Computed values

| compound | case | functional | remark | decades of uptake selectivity, TiN(100) over SiO2, at 250 °C | decades of uptake selectivity, TiN(100) over SiO2, at 350 °C |
|---|---|---|---|---|---|
| clean TiN(100) vs. a-SiO2 with 4.1 OH/nm² | initial uptake of (2,4-dimethylpentadienyl)(ethylcyclopentadienyl)ruthenium after the inhibitor acetylacetone (enol) (100 Pa; a layer with a one-molecule gap in each cell wherever it stays), precursor pressure of 10 Pa | transition-state theory on r2SCAN+rVV10 (no better than guessing on published processes) | this method missed its lab check on sticking probabilities; first steps on ideal surfaces, not a film's selectivity; one patch of a glass that a learned potential made; the slab has a lower form; this approach missed its lab check on selectivity; uptake on SiO2 is rough; uptake on TiN(100) may be too low | -41.0 | -35.5 |